First-principles data

[r2SCAN meta-GGA] triclinic K₉Sm₃Si₁₂O₃₂F₂ in P1̄: elastic constant (C44) = 44.1 GPa, elastic constant (C55) = 23.1 GPa, elastic constant (C66) = 31.4 GPa, elastic constant (C14) = 3.1 GPa, elastic constant (C15) = -1.0 GPa, elastic constant (C16) = 2.1 GPa
[r2SCAN meta-GGA] CuZnMo2O8 in P1: elastic constant (C45) = 1.1 GPa, elastic constant (C46) = -0.1 GPa, elastic constant (C56) = 1.3 GPa
[r2SCAN meta-GGA] tetragonal ScFe₂RuC in P4/mmm: elastic constant (C11) = 322 GPa, elastic constant (C12) = 87.9 GPa, elastic constant (C13) = 88.7 GPa, elastic constant (C33) = 409 GPa, elastic constant (C44) = 64.2 GPa, elastic constant (C66) = 86.3 GPa
[r2SCAN meta-GGA] Rb2K3IrO6 in C2/m: elastic constant (C44) = 9.9 GPa, elastic constant (C55) = 27.4 GPa, elastic constant (C66) = 18.5 GPa, elastic constant (C15) = 9.0 GPa, elastic constant (C25) = -3.8 GPa, elastic constant (C35) = -2.3 GPa
[r2SCAN meta-GGA] monoclinic La₈FeNi₂ in C2/m: elastic constant (C11) = 41.3 GPa, elastic constant (C12) = 17.8 GPa, elastic constant (C13) = 17.5 GPa, elastic constant (C22) = 45.2 GPa, elastic constant (C23) = 10.2 GPa, elastic constant (C33) = 51.2 GPa
[r2SCAN meta-GGA] monoclinic PbPdSi(P₂O₇)₂ in P2₁/m: elastic constant (C11) = 110 GPa, elastic constant (C12) = 21.9 GPa, elastic constant (C13) = 19.8 GPa, elastic constant (C22) = 140 GPa, elastic constant (C23) = 58.7 GPa, elastic constant (C33) = 194 GPa
[r2SCAN meta-GGA] trigonal LaScPt₂Sn₂ in P3̄m1: elastic constant (C11) = 209 GPa, elastic constant (C12) = 124 GPa, elastic constant (C13) = 49.5 GPa, elastic constant (C33) = 138 GPa, elastic constant (C44) = 39.0 GPa, elastic constant (C14) = 12.5 GPa
[r2SCAN meta-GGA] monoclinic Sr₂BiScO₆ in P2₁/c: elastic constant (C11) = 237 GPa, elastic constant (C12) = 99.7 GPa, elastic constant (C13) = 94.2 GPa, elastic constant (C22) = 233 GPa, elastic constant (C23) = 81.3 GPa, elastic constant (C33) = 250 GPa
[r2SCAN+U] triclinic NiTiO₃ in P1: elastic constant (C24) = 0.8 GPa, elastic constant (C25) = -3.1 GPa, elastic constant (C26) = 0.5 GPa, elastic constant (C34) = 6.3 GPa, elastic constant (C35) = 1.9 GPa, elastic constant (C36) = -3.8 GPa
[r2SCAN+U] monoclinic Li₂AlCrO₄ in P2/m: elastic constant (C46) = -18.9 GPa
[r2SCAN+rVV10] triclinic C₁₂H₁₂BF₂N₃O in P1̄: elastic constant (C44) = 3.9 GPa, elastic constant (C55) = 6.6 GPa, elastic constant (C66) = 5.2 GPa, elastic constant (C14) = -0.4 GPa, elastic constant (C15) = 5.4 GPa, elastic constant (C16) = -0.2 GPa
[r2SCAN+rVV10] triclinic C₂₆H₄₆O₄ in P1̄: elastic constant (C24) = -4.4 GPa, elastic constant (C25) = 0.3 GPa, elastic constant (C26) = 4.6 GPa, elastic constant (C34) = 0.4 GPa, elastic constant (C35) = 9.5 GPa, elastic constant (C36) = -2.9 GPa
[r2SCAN+rVV10] C10H14ClNO3 in P21: elastic constant (C46) = 1.2 GPa
[r2SCAN meta-GGA] hexagonal AuNbS₂ in P6̄m2: elastic constant (C11) = 162 GPa, elastic constant (C12) = 46.3 GPa, elastic constant (C13) = 80.0 GPa, elastic constant (C33) = 403 GPa, elastic constant (C44) = 25.7 GPa
[r2SCAN meta-GGA] monoclinic Cu₂MgV₂O₈ in P2₁/c: elastic constant (C44) = 41.5 GPa, elastic constant (C55) = 43.0 GPa, elastic constant (C66) = 64.2 GPa, elastic constant (C15) = -7.0 GPa, elastic constant (C25) = -5.8 GPa, elastic constant (C35) = -2.4 GPa
[r2SCAN meta-GGA] hexagonal YPt₆B₂ in P6/mmm: elastic constant (C11) = 305 GPa, elastic constant (C12) = 153 GPa, elastic constant (C13) = 107 GPa, elastic constant (C33) = 411 GPa, elastic constant (C44) = 20.7 GPa
[r2SCAN meta-GGA] orthorhombic ScRh₃Si₂ in Imma: elastic constant (C44) = 98.7 GPa, elastic constant (C55) = 83.0 GPa, elastic constant (C66) = 86.5 GPa
[r2SCAN meta-GGA] orthorhombic SmPd₂Si in Pnma: elastic constant (C44) = 38.9 GPa, elastic constant (C55) = 59.7 GPa, elastic constant (C66) = 41.5 GPa
[r2SCAN meta-GGA] tetragonal Zr₂Pt₂Ag in P4/mbm: elastic constant (C11) = 212 GPa, elastic constant (C12) = 131 GPa, elastic constant (C13) = 132 GPa, elastic constant (C33) = 208 GPa, elastic constant (C44) = 58.6 GPa, elastic constant (C66) = 68.7 GPa
[r2SCAN meta-GGA] monoclinic Nb₃VIr₄ in P2/m: elastic constant (C11) = 461 GPa, elastic constant (C12) = 179 GPa, elastic constant (C13) = 189 GPa, elastic constant (C22) = 471 GPa, elastic constant (C23) = 159 GPa, elastic constant (C33) = 457 GPa
[r2SCAN+rVV10] orthorhombic C₈H₈HgN₄S₂ in Fdd2: elastic constant (C44) = 4.6 GPa, elastic constant (C55) = 2.8 GPa, elastic constant (C66) = 6.9 GPa
[r2SCAN+rVV10] orthorhombic La₄RhSe₃ in Cmmm: elastic constant (C11) = 110 GPa, elastic constant (C12) = 44.2 GPa, elastic constant (C13) = 67.2 GPa, elastic constant (C22) = 84.4 GPa, elastic constant (C23) = 42.1 GPa, elastic constant (C33) = 120 GPa
[r2SCAN meta-GGA] Ca8PdAu2 in C2/m: elastic constant (C46) = 5.5 GPa
[r2SCAN+rVV10] Sb2O3 in C2/m: elastic constant (C44) = 16.0 GPa, elastic constant (C55) = 6.6 GPa, elastic constant (C66) = 3.2 GPa, elastic constant (C15) = -3.7 GPa, elastic constant (C25) = 4.1 GPa, elastic constant (C35) = -1.2 GPa